First-principles data

tetragonal AsGa4P2Sb (No. 111)
functional: GFN1-xTB (tight binding)
elastic constant C44: 36.73 GPa
Poisson's ratio (Hill average): 0.297
Vickers hardness (empirical estimate): 4.487 GPa
longitudinal speed of sound in a polycrystal: 4.741 km/s
transverse speed of sound in a polycrystal: 2.546 km/s
elastic Debye temperature: 292.1 K